First-principles data

Ge2Si [I41/amd], neutral Ge vacancy (V_{Ge}), germanium-rich, 30 atoms/cell / DFT-PBEsol / defect formation energy 3.01 eV
PuOBr(100) surface [P4/nmm], 4.0 Å slab / DFT-HSE06 / E_vac − E_CBM 2.83 eV
Pd9Cu2Zn [P4/mmm] / DFT-r2SCAN / a-axis length 3.851 Å / cell length c 11.53 Å
La2ZnGe [Fm-3m], neutral H interstitial, 32-atom cell, from the pure elements / DFT-PBEsol / defect formation energy -0.19 eV
Mg8Rh2Au(001) surface [C2/m], 6.2 Å slab / DFT-r2SCAN / vacuum work function 3.39 eV
CaAlAsO [P63mc], neutral O vacancy (V_{O}), 32 atoms per supercell, pure elements as reference / DFT-HSE06 (remark: doubtful: it includes the strain energy of another functional's geometry) / defect formation energy 5.69 eV
Na10Pd5S9O [P1], far pair / vdW-DF-cx / calculated width of the largest electronic gap close to EF 0.933 eV / calculated highest occupied to lowest unoccupied eigenvalue gap 0.933 eV
SrMgAl2Si2 [P-3m1] / PET-MAD-S 1.6 (machine-learned potential) / transverse sound velocity vt of the polycrystalline aggregate 3.009 km s⁻¹ / Debye temperature from elastic wave velocities 363.8 K
La2PtSi2 [C2/m], neutral interstitial H (H_{i}), calculated in a cell of 30 atoms / DFT-r2SCAN / displacement d_max of the most displaced host atom 0.156 Å
Sc3FeSi3 [C2/m], Ni substitutional on Fe (Ni_{Fe}), on 1 of 6 sublattice sites / DFT-PBEsol / DOS near EF (about ±0.4 eV) 0.634 states/eV per atom
Ta2W3 [Fmmm] / DFT-r2SCAN / calculated band gap 0.00 eV
MgScZr2(110) surface [P4mm], 6.7 Å slab / DFT-r2SCAN / vacuum work function 3.50 eV